Calculated properties

When the Cu(acac)2* → Cu(CH3C(O)CHC(CH2)O)(acac)* + H* step on Al-terminated θ-CuAl2(001) with 2.7 CH3CH(CH2)CH3 per 100 Å² preadsorbed (1.83 nm² cell, acac: acetylacetonate) is calculated with optB88-vdW//rev-vdW-DF2 (remark: the same calculation in rev-vdW-DF2 missed its lab check on clean surfaces' barriers; the surface itself rearranges; the layer rearranges into a higher form than its reference, and a lower one may exist; the search may have missed a lower arrangement of the layer), the transition-state energy referenced to the vapour-phase reactant is -3.94 eV.

We ran rev-vdW-DF2 on the band of the bend of OH bonded to Si (mixed with the Si-O stretch of OH bonded to Si; motion of the slab's own bonds; 2 modes per cell) at the reacting site after the step O-HfI3* + H → O-HfI2* + HI (earlier: HfI4 binds at O-H and loses I as HI) on hydroxylated α-cristobalite SiO2(101) (single silanols, 4.9 OH/nm²) (A_cell = 1.6 nm²) (remark: not checked against measurements; the product may have lower forms) and found that its out-of-plane IR intensity per cell is 53 km/mol.

When V_{W}-O_{Se} in 2H-tungsten(IV) selenide (2H polytype, at the measured lattice, charge -1, Cs symmetry, local vibrational mode: the 2nd highest of 4, an asymmetric W-O-W stretch) is calculated with DFT (r2SCAN) (remark: the ground state's spin is unsure), the KE(defect O)/KE(mode) is 0.95 and the vibration angle of the defect's O atom with respect to the c-axis is 89 °.

We ran LAK on r2SCAN geometries on an O atom (of a hydroxyl; neighbours Zn at 2.09 Å (which has 5 O), In at 2.15 Å (5 O), In at 2.16 Å (5 O); H at 0.995 Å; 0.99 Å from the defect) at interstitial H (charge -1; as a hydroxyl; nearest metals Zn at 2.2 Å, Zn at 2.5 Å, Zn at 2.6 Å, In at 2.8 Å and In at 2.9 Å) in amorphous indium zinc oxide with an atomic In:Zn ratio of 1:2 (remark: such values missed their lab check; a learned potential made the glass; it may ionize in a larger cell; metals trap two of the electrons, and in HSE06 such forms are almost never as stable as charge +1) and found that its ¹⁷O quadrupole coupling C_Q (eQV_zz/h) is -5.30 MHz and its quadrupole asymmetry parameter η is 0.16.

When the gas-phase dissociative electron attachment e⁻ + ZrCl2(OiPr) → ZrCl(OiPr)⁻ + Cl is calculated with CCSD(T)//ωB97X-D3(BJ) (remark: not checked against measurements), the thermochemical onset at 0 K is 4.24 eV.

When gaseous MoCl5(hmds)⁻ (doublet, anion of: (bis(trimethylsilyl)amido)pentachloromolybdenum) is calculated with ωB97X-D3(BJ), the q_Hirshfeld(Mo) is 0.67 e, the lowest net atomic charge on Cl from Hirshfeld population analysis is -0.30 e, the maximum Hirshfeld partial charge among the Cl atoms is -0.22 e, the Hirshfeld partial charge on the hexamethyldisilazido ligand is -0.34 e, the Hirshfeld atomic spin population of molybdenum is 0.85 and the minimum Cl atomic spin population (Hirshfeld) is -0.01.

When an O atom (bonded to 4 In; 3.50 Å from the defect) at interstitial H (charge -1; as a hydroxyl; nearest metals In at 2.4 Å, In at 2.5 Å, In at 2.6 Å, Zn at 2.6 Å and In at 2.9 Å) in amorphous indium zinc oxide with an atomic In:Zn ratio of 2:1 is calculated with HSE06 on r2SCAN geometries (remark: such values missed their lab check; a learned potential made the glass; the structure isn't a minimum in HSE06; it may ionize in a larger cell; metals trap two of the electrons, and in HSE06 such forms are almost never as stable as charge +1; includes a lasting rearrangement of the glass), the ¹⁷O quadrupole coupling C_Q (eQV_zz/h) is -2.98 MHz.

We ran BEEF-vdW on rev-vdW-DF2 geometries on an ordered monolayer of the sulfonic acid C18H38O3S (R-SO3H → RSO3* + ½ H2, R = octadecyl) on uncoated TiN(100) substrate (packing density 3.2 molecules/nm², 2 per supercell) (remark: this kind of calculation missed its lab check; such changes were mostly too negative) and found that its work function change upon coating is 0.66 eV.

We ran rev-vdW-DF2 on the reaction Ir(CH2CHCHCH2)(Cp)* → Ir(CH2CHCHCH2)* + (Cp)* on Ir(111) precovered with 5.6 CO per nm² (1.61 nm² cell) (remark: this method missed its lab check on clean surfaces' barriers; any barrier to entering the layer is left out; the saddle is mainly another motion than the bond's breaking) and found that its transition-state energy referenced to the vapour-phase reactant is -0.11 eV.

When O on P's site next to a vacancy of Ga in zinc-blende GaP [F-43m] (charge 0, C3v symmetry, local vibrational mode: the 2nd highest of 2, in a phonon gap) is calculated with RPBE at r2SCAN's lattice (remark: its lab check passed, but had no case like this), the harmonic mode frequency ω (64-site supercell, Brillouin zone sampled at one point) is 265 1/cm.

We ran ωB97X-D3(BJ) on an intermediate in the gas-phase ligand-exchange reaction MoO2Cl2 + BBr3 → MoO2BrCl + BBr2Cl (singlet state, old and new bonds both present) and found that its ΔS with respect to the free reactants at 298 K and 1 bar is -164.9 J/(mol K) and its net charge of the first reactant fragment from Hirshfeld population analysis is 0.10 e.

We ran hybrid DFT (HSE06) on Bi on Al's site in rhombohedral perovskite LaAlO3 (with the pure elements as reservoirs) (remark: not checked against measurements) and found that its formation energy (EF = Eg/2) is 9.71 eV, its favoured charge state with the Fermi energy at the middle of the band gap is 2 e, its defect formation energy of the +2 charge state for EF at the valence band edge is 4.24 eV and its defect formation energy of the 0 charge state for EF at the valence band edge is 10.16 eV.

When N_{i}-Sc_{Ga} in hexagonal gallium(III) nitride (charge +2, spin 1/2, about Cs symmetry, nucleus: Ga with 3 N at 1.87 Å, 2.56 Å from the atom with the most spin) is calculated with DD-PBE0 on HSE06 geometries, the ⁶⁹Ga quadrupolar coupling constant CQ is 107 MHz and the net unpaired spin inside the atomic Voronoi polyhedron is -0.001 electrons.

When F at the Σ3 symmetric tilt GB (coherent twin, plane (112), axis [1-10]) in bcc W (substituted for W, areal solute concentration 2.71 atoms/nm²) is calculated with PBEsol + Landauer transport (remark: the same calculation in r2SCAN missed its lab check on pure metals' clean boundaries; may not be converged), the impurity-induced excess boundary resistance (resistance × area) is 0.407 fΩ m², the area-specific resistance is 1.37 fΩ m², the 1 − T̄ (T̄ = mean electron transmission probability) is 55.8 % and the conductance per area from the Landauer formula is 0.4069 ×10¹⁵ S/m².

When GeH3F + HF → GeH2F2 + H2 (gas-phase protonolysis) is calculated with PW6B95-D3(BJ)//ωB97X-D3(BJ), the reaction enthalpy ΔHr (298 K) is -61.3 kJ mol⁻¹.

We ran B3LYP-D4/C-PCM on the second transition state for Sc–O bond cleavage in Sc(OH)2(H2O)-OSc(OH)2(H2O) (Sc2O3 cluster model) by H3PO4 in aqueous solution (3 further explicit waters, etchant at 1 mol/L, a path on which the metal first binds the new group; at this point: Sc-O breaks and H transfer) and found that its Sc–O(leaving group) distance is 2.416 Å and its imaginary frequency magnitude is 782 1/cm.

We ran r2SCAN+rVV10 on a free-standing (011) film of 8 cation layers cut from polar orthorhombic (Pca21) ZrO2 (polar axis c, with 1 × (Cl⁻ added on the positive face and H⁺ added on the negative face) per 38 Å² cell) (remark: not checked against measurements; the bare film is only metastable) and found that its E(products) − E(reactants) per pair of charges put on the faces when the bare slab takes up HCl is -3.255 eV.

We ran r2SCAN+rVV10 on WCl5 on hydroxylated bixbyite In2O3(111) with 3.4 bridging OH per nm² (undissociated, 0.56 molecules/nm²) (remark: the gap nearly closes, so it's sensitive to the cell and method; a bond of the surface opens) and found that its shortest bond from adsorbate Cl to surface In is 2.59 Å, its shortest bond from adsorbate W to surface O is 1.75 Å and its maximum change in W–Cl bond length upon adsorption is 0.362 Å.

When a bilayer of BiTeCl (Te-Bi-Cl from the bottom) on BiTeCl (Cl-Bi-Te from the bottom) sliding from AcB CaB to AcB AbC stacking (sites lettered from the bottom, anions in capitals) is calculated with optB86b-vdW (remark: not checked against measurements; sensitive to the choice of valence shells), the interlayer binding energy per unit area is 19.25 meV/Å^2, the interlayer sliding barrier is 25.06 meV per unit cell, the area-normalized sliding barrier is 1.613 meV/Å^2 and the peak interlayer shear stress τ_max is 337 MPa.

When the short-circuited TaN(111)/Pca2_1-Hf0.5Zr0.5O2(001)/TaN(111) heterostructure with each electrode terminated by its Ta plane (8 cation planes thick, ordered alloy, rock-salt TaN strained to fit the film, abrupt single-domain model, polarization counted from cubic fluorite, with 1/2 H added for each outermost cation at its top interface, polarized toward the top interface, at the interface that the polarization points away from) is calculated with r2SCAN+rVV10 (remark: not checked against measurements; an electrode reconstructed), the Hf(film)–Ta(electrode) contacts per unit interface area is 13.9 per nm², the min. contact length (film Hf to electrode Ta) is 2.94 Å and the interatomic distance averaged over Hf(film)···Ta(electrode) contacts is 3.53 Å.

When Zn_{Al} in wurtzite aluminium nitride (charge 0, spin 1/2, about C3v symmetry, nucleus: N with 4 Al at 1.89 to 1.90 Å, 2.92 Å from the atom with the most spin, mean of 3 alike) is calculated with PBEsol on HSE06 geometries, the isotropic ¹⁴N hfcc is 1.68 MHz, the ¹⁴N dipolar HFCC A_dip (A∥ = A_iso + 2A_dip) is 2.47 MHz, the quadrupolar coupling constant CQ for nitrogen-14 is 0.27 MHz and the net unpaired spin inside the atomic Voronoi polyhedron is 0.047 electrons.

We ran rev-vdW-DF2 on the band of the Hf-O stretch of OH bonded to two Hf (one mode per cell) at the reacting site after the step O-H* + MoO2Cl2 → O-MoO2Cl* + HCl on a-HfO2 with 6.7 surface OH sites per nm² (A_cell = 1.2 nm²) (remark: one small patch, and a learned potential made the glass; the product may have lower forms) and found that its mean length of the bonds involved in the stretch is 2.132 Å.

We ran LAK + Landauer transport on fcc-Ir(111)/hcp-Ru(0001)/fcc-Ir(111) with a 7-atomic-layer Ru film (listed from the bottom up, strained by up to 0.4%, close-packed rows parallel, the two leads twinned) (remark: the same calculation in r2SCAN missed its lab check on sharp joins of pure metals; an idealized interface) and found that its area-specific resistance is 0.496 fΩ m², its 1 − T̄ (T̄ = mean electron transmission probability) is 47.9 % and its conductance per area from the Landauer formula is 0.9640 ×10¹⁵ S/m².

When an O atom (bonded to 2 In and 1 Ga; 2.74 Å from the defect) at an O vacancy holding two H (charge 0; as two H on metals; the missing O was bonded to 1 In and 2 Ga; nearest metals Ga at 1.6 Å, Ga at 2.1 Å, In at 2.4 Å, Ga at 3.2 Å and Ga at 3.6 Å) in amorphous In-Ga oxide (In:Ga = 1:5) is calculated with DFT (r2SCAN) (remark: such values missed their lab check; a learned potential made the glass), the ¹⁷O quadrupole coupling C_Q (eQV_zz/h) is 4.42 MHz and the quadrupole asymmetry parameter η is 0.36.